Calculated properties

Within r2SCAN, CsK2SbF6 (space group R3) is found to have an electron effective mass of 1.20 electron masses. Within r2SCAN, Cs2Li14Pb3O14 (space group Immm) is found to have an electron effective mass of 0.62 electron masses. ZnGe2Cl6 (space group C2/c) was studied in r2SCAN+rVV10, where its electron effective mass equals 0.86 electron masses. Within r2SCAN+rVV10, SnGe2Se6 (space group C2/c) is found to have an electron effective mass of 0.40 electron masses. Within r2SCAN+rVV10, rock-salt barium sulphide (space group Fm-3m) is found to have an electron effective mass of 0.44 electron masses. K2Ca2SbP (space group P4mm) was studied in r2SCAN+rVV10, where its electron effective mass equals 0.80 electron masses. Within r2SCAN+rVV10, TiSnS3 (space group Pnma) is found to have an electron effective mass of 1.10 electron masses. aktashite (Cu6Hg3As4S12) was studied in r2SCAN, where its electron effective mass equals 0.17 electron masses. Within r2SCAN+rVV10, C11H6ClO3P (space group P-1) is found to have an electron effective mass of 7.60 electron masses. zirconium tungstate (space group Pmn2_1) was studied in r2SCAN, where its electron effective mass equals 0.88 electron masses. Within r2SCAN, K(HF)(H2PO4) (space group P2_1/c) is found to have an electron effective mass of 0.55 electron masses. Within r2SCAN+U, CaTiSn(PO4)3 (space group R3c) is found to have an electron effective mass of 0.58 electron masses. Within r2SCAN+rVV10, Rb5I4Br (space group I4/mmm) is found to have an electron effective mass of 0.37 electron masses. Within r2SCAN, LiGaCl4 (space group P21/c) is found to have an electron effective mass of 0.74 electron masses. Within r2SCAN+rVV10, Ga6GeTe10 (space group C2) is found to have an electron effective mass of 0.44 electron masses. C2H6OSe (space group P-1) was studied in r2SCAN+rVV10, where its electron effective mass equals 0.91 electron masses. Within r2SCAN+rVV10, RbTmSnI6 (space group P312) is found to have an electron effective mass of 1.90 electron masses. Within r2SCAN, RaMg2S3 (space group Immm) is found to have an electron effective mass of 0.46 electron masses. Within r2SCAN+rVV10, Sc2S2BrCl (space group Pmm2) is found to have an electron effective mass of 1.90 electron masses. Within r2SCAN+U, Ce4FeO10 (space group P2/c) is found to have an electron effective mass of 1.90 electron masses. Cs2TlIn3F12 (space group R-3m) was studied in r2SCAN, where its electron effective mass equals 1.50 electron masses. Mg7(HAsO4)4(AsO4)2 (space group P-1) was studied in r2SCAN, where its electron effective mass equals 0.46 electron masses. Within r2SCAN, Pb3P4O13 (space group P-1) is found to have an electron effective mass of 0.90 electron masses. Within r2SCAN, Ba2CrO5 (space group C2/m) is found to have an electron effective mass of 11.00 electron masses.